Simulation summary

compound; system; method; remark; Franck–Condon level for +1 → 0 above the valence band top of 4H-SiC [eV]; ionic relaxation energy in charge state 0 after a vertical transition from charge state +1 [eV]; Franck–Condon level for 0 → +1 above the valence band top of 4H-SiC [eV]; ionic relaxation energy in charge state +1 after a vertical transition from charge state 0 [eV]; configuration-coordinate difference ΔQ between the +1 and 0 charge states [amu^½ Å]
a Si dangling bond (backed by three C) near the interface of SiO2 on 4H-SiC(11-20); 0.8 Å into the 4H-SiC from interface 1; HSE06 hybrid DFT; "one site in one model; this method failed its lab check"; 2.46; 0.88; 0.58; 0.99; 2.0